DFT results

Crystal & Case & Method & Remark & Standard Gibbs energy change at 25 °C [kJ/mol] \\
\hline
the aqueous conversion of [Bi(H2O2)(OH)(H2O)4]²⁺ (distorted pentagonal pyramidal, singlet, ligand bound by 1 OH, protonated at O and coordinated O) to [Bi(HO2)(H2O)7]²⁺ (dodecahedral, singlet, ligand bound by 1 O, protonated at O) & balanced by liquid water; ligand, in any protonation state: peroxide & LC-ωPBE-D3(BJ)/SMD//B3LYP-D4 with no outer waters & not checked against measurements & 15.8 \\
aqueous conversion of [Ru(NO3)(H2O)5]⁺ (octahedral, singlet, ligand bound by 1 O) to [Ru(NO3)(H2O)4]⁺ (octahedral, singlet, ligand bound by 2 O) & balanced by liquid water; ligand, in any protonation state: nitrate & PBE0-D3(BJ)/SMD//B3LYP-D4 with no outer waters & not checked against measurements & 16.4 \\
aqueous conversion of [Pb(C2H4O7P2)(H2O)]²⁻ (distorted pyramidal, with the ion at the apex, singlet, ligand bound by 3 phosphoryl O, protonated at alcohol O) to [Pb(C2H4O7P2)(H2O)2]²⁻ (seesaw, singlet, ligand bound by 2 phosphoryl O, protonated at alcohol O) & balanced by liquid water; ligand, in any protonation state: 1-hydroxyethane-1,1-diphosphonate & r2SCAN-D4/SMD//B3LYP-D4 with no outer waters & not checked against measurements & 6.5 \\
the aqueous conversion of [WO2(C6H6O7)(OH)]⁻ (distorted octahedral, singlet, ligand bound by 1 alcohol O and 2 carboxyl O, protonated at carboxyl O ×2) to [WO(C6H5O7)(OH)2]⁻ (octahedral, singlet, ligand bound by 1 alcohol O and 2 carboxyl O, protonated at carboxyl O) & balanced by liquid water; ligand, in any protonation state: citrate & ωB97M-V/SMD//B3LYP-D4 with no outer waters & not checked against measurements & -3.7 \\
aqueous conversion of [Cu(C2H6O7P2)(H2O)3] (square pyramidal, doublet, ligand bound by 2 phosphoryl O, protonated at alcohol O and phosphoryl O ×2) to [Cu(C2H6O7P2)(H2O)4] (square pyramidal, doublet, ligand bound by 1 phosphoryl O, protonated at alcohol O and phosphoryl O ×2) & balanced by liquid water; ligand, in any protonation state: 1-hydroxyethane-1,1-diphosphonate & r2SCAN-D4/SMD//B3LYP-D4 with no outer waters & not checked against measurements & 8.0 \\
the aqueous conversion of [Ta(C6H5O)(OH)4(H2O)] (octahedral, singlet, ligand bound by 1 phenolic O) to [Ta(C6H5O)(OH)4] (trigonal bipyramidal, singlet, ligand bound by 1 phenolic O) & balanced by liquid water; ligand, in any protonation state: phenolate & PBE0-D3(BJ)/SMD//B3LYP-D4 with no outer waters & not checked against measurements & 12.1 \\
aqueous conversion of [Ru(C10H12N2O8)(H2O)]⁻ (octahedral, doublet, ligand bound by 2 amine N and 3 carboxyl O) to [Ru(C10H12N2O8)]⁻ (octahedral, doublet, ligand bound by 2 amine N and 4 carboxyl O) & balanced by liquid water; ligand, in any protonation state: ethylenediaminetetraacetate & ωB97M-V/SMD//B3LYP-D4 with no outer waters & not checked against measurements & -17.7 \\
aqueous conversion of [Zr(C4H3O6)(OH)(H2O)3] (pentagonal bipyramidal, singlet, ligand bound by 1 alcohol O and 2 carboxyl O, protonated at alcohol O) to [Zr(C4H4O6)(OH)2(H2O)2] (octahedral, singlet, ligand bound by 2 carboxyl O, protonated at alcohol O ×2) & balanced by liquid water; ligand, in any protonation state: L-tartrate & r2SCAN-D4/SMD//B3LYP-D4 with no outer waters & not checked against measurements & 6.5 \\